compound & space group & case & functional & result \\
\hline
Nb8Fe & Fmmm & at 8 GPa & r2SCAN & longest center-to-vertex distance in the Fe coordination polyhedron 2.731 Å; ΔV/V -3.991 % \\
orthorhombic Fe₂PdNi₅ intermetallic & Pbam, no. 55 & +1% (001) biaxial strain & PBEsol & longest center-to-vertex distance in the Fe coordination polyhedron 2.644 Å; (001) out-of-plane strain -1.210 % \\